{"compound": "potassium yttrium titanium oxide KYTiO4", "space_group": "#57", "method": "DFT (r2SCAN)", "nearest neighbours (Ti–O) [Å]": 1.74, "nearest neighbours (Y–O) [Å]": 2.16, "nearest neighbours (K–O) [Å]": 2.68}
{"compound": "TiV2PtN", "space_group": "P4/mmm", "method": "DFT (r2SCAN)", "mean Bader charge (Ti) [e]": 1.59, "mean Bader charge (V) [e]": 1.21, "mean Bader charge (Pt) [e]": -2.13, "mean Bader charge (N) [e]": -1.88}